GGA-PBEsol predicts that TiCr₂AlC₂ in P6₃/mmc (+2% axial strain along [0001] at fixed cross-section) has a density of states within about 0.4 eV of the Fermi energy of 0.664 states/eV per atom, a spin polarisation of the electronic states near the Fermi level of 16.52 %, a maximum spin magnetic moment on a single atom of 0.697 Bohr magnetons, a total energy per atom referenced to zero strain of 4.795 meV/atom and a uniaxial stress (tension positive) of 7.149 GPa.
r²SCAN predicts that Nb4CoNi3Ge4 in I-42m has a density of states within about 0.4 eV of the Fermi energy of 0.687 states/eV per atom.
HSE gives BaSrZrTaO6 in P4/nmm a density of states within about 0.4 eV of the Fermi energy of 0.174 states/eV per atom.
LDA gives CrAg₃ in I4/mmm a density of states within about 0.4 eV of the Fermi energy of 0.330 states/eV per atom and a maximum spin magnetic moment on a single atom of 3.561 Bohr magnetons.
HSE gives Mg₂GdCu in I4/mmm (cell parameters taken from Mg₂GdAg) a density of states within about 0.4 eV of the Fermi energy of 0.457 states/eV per atom, a Hill-averaged shear modulus GH of 9.94 GPa, a VRH-averaged elastic modulus E of 27.31 GPa, a maximum spin magnetic moment on a single atom of 7.417 Bohr magnetons, a νH of 0.374 and an isotropic aggregate VP of 3.151 km s⁻¹.
HSE predicts that Zr₃Fe₂Ni in I4/mmm has a density of states within about 0.4 eV of the Fermi energy of 0.600 states/eV per atom, a spin polarisation of the electronic states near the Fermi level of -8.78 % and a maximum spin magnetic moment on a single atom of 2.762 Bohr magnetons.
HSE gives USbBi in P4/nmm ((001) plane strained biaxially by +1.2%) a density of states within about 0.4 eV of the Fermi energy of 0.361 states/eV per atom and a maximum spin magnetic moment on a single atom of 2.097 Bohr magnetons.
vdW-DF-C09 predicts that Pt₂Ag₅Au₅ in Pmmm (uniaxial strain ε = +1% along [010]) has a density of states within about 0.4 eV of the Fermi energy of 0.375 states/eV per atom.
r²SCAN predicts that BaMnNiAs₂ in I4̄m2 (magnetic ordering: UUD) has a density of states within about 0.4 eV of the Fermi energy of 0.509 states/eV per atom, a spin polarisation of the electronic states near the Fermi level of 21.93 % and a maximum spin magnetic moment on a single atom of 3.585 Bohr magnetons.
r2SCAN+SOC gives UMo₄Al₈ in I4/mmm a density of states within about 0.4 eV of the Fermi energy of 0.865 states/eV per atom, a maximum spin magnetic moment on a single atom of 1.678 Bohr magnetons and a largest absolute orbital contribution to an atom's magnetic moment of 2.110 Bohr magnetons.
rVV10 predicts that Ni₆TeSe₇ in Cm (cell parameters taken from Pd₆TeSe₇) has a density of states within about 0.4 eV of the Fermi energy of 0.677 states/eV per atom.
GGA-PBEsol predicts that Ni4AgSe8 in F-43m (+0.8% uniaxial strain along [111]) has a density of states within about 0.4 eV of the Fermi energy of 0.587 states/eV per atom, a total energy per atom referenced to zero strain of 0.232 meV/atom and a uniaxial stress (tension positive) of 0.424 GPa.
PBEsol+U gives Li3NpSe4 in Fmmm a density of states within about 0.4 eV of the Fermi energy of 0.373 states/eV per atom, a spin polarisation of the electronic states near the Fermi level of 34.75 % and a maximum spin magnetic moment on a single atom of 3.022 Bohr magnetons.
GGA-PBEsol gives LaTa₂Fe₃ in P4/mmm (magnetic ordering: ferromagnetic) a density of states within about 0.4 eV of the Fermi energy of 0.897 states/eV per atom and a maximum spin magnetic moment on a single atom of 0.012 Bohr magnetons.
r²SCAN predicts that TaMo3S7Se in P3m1 has a density of states within about 0.4 eV of the Fermi energy of 0.183 states/eV per atom.
SOGGA gives ScFeSb in P6₃mc (magnetic ordering: ferromagnetic) a density of states within about 0.4 eV of the Fermi energy of 0.999 states/eV per atom, a spin polarisation of the electronic states near the Fermi level of -43.90 % and a maximum spin magnetic moment on a single atom of 1.480 Bohr magnetons.
r²SCAN predicts that Y2NiGe3 in P6/mmm (-1.5% biaxial strain in the (11-20) plane) has a density of states within about 0.4 eV of the Fermi energy of 0.350 states/eV per atom, a total energy per atom referenced to zero strain of 5.861 meV/atom and a ⟨σ∥⟩ (tension positive) of -3.149 GPa.
GGA-PBEsol gives Mg₂Ge₃ZnS₆ in P2/m (at 6 GPa) a density of states within about 0.4 eV of the Fermi energy of 0.065 states/eV per atom.
LDA predicts that HfTaTeSSe₂ in C2/m has a density of states within about 0.4 eV of the Fermi energy of 0.414 states/eV per atom.
HSE predicts that TiRhP in Pnma (cell parameters taken from ZrRhP) has a density of states within about 0.4 eV of the Fermi energy of 0.236 states/eV per atom.
LDA gives Ta₁₁W in Cmmm ((001) plane strained biaxially by +4.5%) a density of states within about 0.4 eV of the Fermi energy of 1.258 states/eV per atom.
rev-vdW-DF2 gives Mo₃ReSe₄Te₄ in Pm (uniaxial strain ε = +1% along [010]) a density of states within about 0.4 eV of the Fermi energy of 0.294 states/eV per atom, a total energy per atom referenced to zero strain of 0.974 meV/atom and a uniaxial stress (tension positive) of 1.104 GPa.
HSE gives Fe4O5 in Cmcm (remark: not the ground state) a density of states within about 0.4 eV of the Fermi energy of 0.120 states/eV per atom and a spin polarisation of the electronic states near the Fermi level of -100 %.
OFR2 gives C₁₈H₁₂N₂Se₂ in P1̄ (remark: doubtful: the result may owe much to the strain of another method's geometry) a density of states within about 0.4 eV of the Fermi energy of 0.069 states/eV per atom.